DFT results

compound	space group	system	theory	remark	adsorption energy of OOH by r2SCAN [eV]
Pd₅Se₂	C2/c	(100) slab, slab: large	r2SCAN	-	6.038
Au₂Bi₃	P6₃/mmc	(0001) slab, slab: large	r2SCAN	-	3.763
SrSc₂Pt₃	Pnma	slab: large	r2SCAN	+1.35 eV on another face	1.58
Rb₂NaAu₂	Immm	(110) slab, slab: large	r2SCAN	-	1.85
CuAu₆Zn₂	P4₂/mnm	(301) slab, slab: large	r2SCAN	-	3.38
Ca₃Pt₄Al₇	C2/m	-	r2SCAN	-	1.70
PrInTe₂	R3̄m	(0001) slab	r2SCAN	-	3.72